[LAK ΔSCF on r2SCAN geometries] amorphous InGaZnO4 (cooled at 3 K/ps), Ga atom (with a share of the trapped electrons; neighbours O at 1.85, 1.91 and 1.95 Å; nearest metal Ga at 2.37 Å; 1.92 Å from the defect) at an O vacancy (charge 0; the missing O was bonded to 3 Ga; nearest metals Ga at 1.7 Å, Ga at 1.9 Å, Ga at 2.4 Å, Ga at 2.8 Å and Zn at 3.3 Å) (remark: not checked against measurements; a learned potential made the glass): Ga 2p core-level shift (CLS) from the mean Ga binding energy in the pristine film = -0.20 eV
[HSE06 ΔSCF on r2SCAN geometries] amorphous Ga2O3, Ga atom (with a share of the trapped electrons; neighbours O at 1.89, 1.91 and 1.93 Å; nearest metal Ga at 2.37 Å; 3.17 Å from the defect) at interstitial H (charge -1; as a hydroxyl; nearest metals Ga at 2.4 Å, Ga at 2.7 Å, Ga at 2.8 Å, Ga at 2.9 Å and Ga at 3.1 Å) (remark: not checked against measurements; a learned potential made the glass; metals trap two of the electrons, and in HSE06 such forms are almost never as stable as charge +1; without the cell's charged background, about 0.2 eV higher per unit of positive charge): Ga 2p core-level shift (CLS) from the mean Ga binding energy in the pristine film = -0.70 eV